Simulation summary

According to r2SCAN, (111) cleavage through a layer of substitutional Ru on Rh sites in Rh in #225 (4.0 Ru atoms/nm² (1 per 4 primitive in-plane cells), charge-neutral supercell, cleavage plane between atomic layers 2.19 Å apart, Ru in the crystal prior to cleavage) (remark: may be of another magnetic state; r2SCAN probably overstates the clean faces' magnetism) has a Ru Bader charge of 0.22 e, a minimum Ru-Rh distance of 2.674 Å and an expansion perpendicular to the sheet of 0.03 Å. At the PBEsol on HSE06 geometries level, W_{Sn} in cassiterite (SnO₂) (charge +1, spin 1/2, about D2h symmetry, nucleus: W with 6 O at 1.95 to 1.99 Å, part of the defect and with the most spin) (remark: transition-metal guests' couplings missed their lab check; sensitive to the k-mesh; the orbital term is left out, and may be large; the isotropic part lacks core polarization) shows an axial hyperfine parameter b for ¹⁸³W (with A∥ = a + 2b) of -31.2 MHz. According to B2GP-PLYP-D3(BJ)//ωB97X-D3(BJ), the gas-phase dissociative ionization e⁻ + Cr(CO)5(CNMe) → Cr(CO)5⁺ + CNMe + 2 e⁻ (CNMe: methyl isocyanide) (remark: this method's mean absolute error is over its lab check's limit; the double hybrid and the other functionals disagree; a ground state's spin is unsure) has a 0 K thermochemical threshold energy of 11.15 eV. According to DD-r2SCAN, Re_{Al} in wurtzite AlN in #186 (total magnetic moment 0 μB for q = 0 and 1 μB for q = -1, metastable configuration at q = -1) (remark: such values missed their lab check) has a reorganisation energy λ for q = 0, starting at the q = -1 equilibrium geometry of 0.81 eV, a Huang–Rhys factor for lattice relaxation after the charge-state change -1 → 0, evaluated in charge state 0 of 13, an effective vibrational energy ħΩ of the charge 0 state along the 0/-1 configuration coordinate of 54 meV, a reorganisation energy λ for q = -1, starting at the q = 0 equilibrium geometry of 0.75 eV, a Huang–Rhys factor for lattice relaxation after the charge-state change 0 → -1, evaluated in charge state -1 of 13 and an effective vibrational energy ħΩ of the charge -1 state along the 0/-1 configuration coordinate of 49 meV. According to HSE06, H interstitial in amorphous In-Ga-Zn-O (In:Ga:Zn = 1:4:1) (sample #6, 174 atoms) (remark: a learned potential made the glass; the activation energy is too high, to judge by measurements) has a long-range diffusion barrier relative to the most stable site, q = +1 of 1.37 eV. At the HSE06 ΔSCF level, a Si atom (bonded to 1 B at 2.07 Å and 3 Si at 2.36 to 2.40 Å; bonded to the added B; 0.8 Å into the Si from the interface) at a Si dangling bond (backed by two O and one Si) with B in place of the Si (charge 0; 1.0 Å into the amorphous SiO2 from the interface) in a stack of SiO2 on Si(110) (remark: atoms' shifts narrowly missed their lab check; one small model of the interface; the frozen core made Si's shifts 12% too large in test molecules) shows a change in the same atom's Si 2p binding energy on introducing the defect of 0.07 eV. According to HSE06, interstitial H near the HfO₂/GaN(0001) interface (in the GaN layer, 2.5 Å from its Ga-polar (0001) boundary with HfO₂ (interface 1), +1 state bonded to 1 N, -1 state to 3 Ga) (remark: one site in one model) has a net spin magnetic moment in charge state 0 of 1 Bohr magnetons, an atomic charge of H in the intrinsic atomic orbital basis, charge state 0 of 0.05 e and a maximum Hirshfeld spin moment on a single atom (H), charge state 0 of 0.36 Bohr magnetons. According to PBE0-D3(BJ)/SMD//B3LYP-D4, the aqueous cleavage of the Si-O bond of Si(OSiH3)(CH3)2-OSiH3 (a cluster model of a low-k organosilicate) by HF with HCl (3 further explicit waters, etchant at 1 mol/L, its parts already together, an alternative to the lowest path found, direct path with no adduct) (remark: this method missed its lab check) has a ΔG‡(25 °C, largest rise from reactants or any earlier minimum) of 84.3 kJ mol⁻¹.